First-principles data

r2SCAN + transition-state theory with a kT/h prefactor gives a regular N atom near the interface of Si3N4 on Si(001) (2.0 Å into the amorphous Si3N4 from interface 2, total charge +1, reaction: H in a bond of the channel → H on the interface's N) (remark: one path at one site in one model; not checked against measurements) a log10(k_f/s⁻¹) with zero-point energy correction at 125 °C of -12.0, a log10(k_f/s⁻¹) with zero-point energy correction at 400 °C of -1.6, a zero-point-corrected log10 of the reverse reaction rate in s⁻¹ at 125 °C of -6.8 and a zero-point-corrected log10 of the reverse reaction rate in s⁻¹ at 400 °C of 1.5.
LDA gives germanium-doped Hf0.75Zr0.25O2 in the polar Pca2_1 phase, Ge on 6.25% of cation sites (stress-free, one quasi-random Hf23Zr7Ge2O64 cell, uniform polarization reversal through the tetragonal structure) (remark: the same calculation in r2SCAN+rVV10 missed its lab check; real films switch at far lower fields) a forward-switching intrinsic E_c, from the steepest gradient of the energy–polarization path of 10.7 MV/cm and an intrinsic switching field from the maximum slope of the energy path, backward of 10.9 MV/cm.